Ca<sub>2</sub>Al<sub>2</sub>Te<sub>5</sub> (No. 164); PET-MAD-S 1.6+D3(BJ) (machine-learned potential); wavenumber of the lowest-lying optical phonon at the Brillouin zone centre (negative if imaginary) 29.95 1/cm
CaSn<sub>2</sub>Te<sub>3</sub> (No. 164); PET-OMat-S (machine-learned potential); wavenumber of the lowest-lying optical phonon at the Brillouin zone centre (negative if imaginary) 39.19 1/cm
hcp Mg (P63/mmc), +2% biaxial strain in the (0001) plane; r²SCAN (remark: doubtful: the k-mesh, or the interpolation on it, may be too coarse); wavenumber of the lowest-lying optical phonon at the Brillouin zone centre (negative if imaginary) 135.7 1/cm
ZnInAlSeTe<sub>3</sub> (No. 1); MACE-MPA-0 (machine-learned potential); wavenumber of the lowest-lying optical phonon at the Brillouin zone centre (negative if imaginary) 56.66 1/cm
HgInPTe (No. 160); SOGGA; wavenumber of the lowest-lying optical phonon at the Brillouin zone centre (negative if imaginary) 26.38 1/cm
hcp Ni, biaxially strained by -2% in the (10-10) plane; GGA-PBEsol; wavenumber of the lowest-lying optical phonon at the Brillouin zone centre (negative if imaginary) 150.4 1/cm
V2Ni2Au (P4/mbm); SevenNet-l3i5 (machine-learned potential); wavenumber of the lowest-lying optical phonon at the Brillouin zone centre (negative if imaginary) 44.90 1/cm
Sc<sub>2</sub>PtAl<sub>4</sub>Ge<sub>2</sub> (No. 139); PET-OMat-S (machine-learned potential); wavenumber of the lowest-lying optical phonon at the Brillouin zone centre (negative if imaginary) 78.11 1/cm
Ga<sub>4</sub>NAs<sub>2</sub>Sb (No. 160); PET-OMat-S (machine-learned potential); wavenumber of the lowest-lying optical phonon at the Brillouin zone centre (negative if imaginary) 39.34 1/cm
PbGe<sub>4</sub>S<sub>2</sub>Te<sub>3</sub> (No. 8); SevenNet-l3i5 (machine-learned potential); wavenumber of the lowest-lying optical phonon at the Brillouin zone centre (negative if imaginary) 32.76 1/cm
ScAl<sub>5</sub>B<sub>2</sub>N<sub>8</sub> (No. 156); PET-OMat-S (machine-learned potential); wavenumber of the lowest-lying optical phonon at the Brillouin zone centre (negative if imaginary) -89.92 1/cm
TaCu<sub>4</sub>Al<sub>5</sub> (No. 123); PET-OMat-S (machine-learned potential) (remark: doubtful: it relaxed to a cell whose proportions differ from the given one's by over 8%); wavenumber of the lowest-lying optical phonon at the Brillouin zone centre (negative if imaginary) 52.34 1/cm
Pb<sub>3</sub>SSe<sub>2</sub> (No. 164), biaxially strained by -0.75% in the (0001) plane; PET-MAD-S 1.6 (machine-learned potential); wavenumber of the lowest-lying optical phonon at the Brillouin zone centre (negative if imaginary) 40.45 1/cm
Nb<sub>7</sub>Mn (No. 139); r²SCAN; wavenumber of the lowest-lying optical phonon at the Brillouin zone centre (negative if imaginary) 111.0 1/cm
Au2Al2C3 (R3m); PET-OMat-S (machine-learned potential); wavenumber of the lowest-lying optical phonon at the Brillouin zone centre (negative if imaginary) -64.23 1/cm
HfTi2PdNi3P4 (Pm); MACE-MPA-0 (machine-learned potential); wavenumber of the lowest-lying optical phonon at the Brillouin zone centre (negative if imaginary) 97.16 1/cm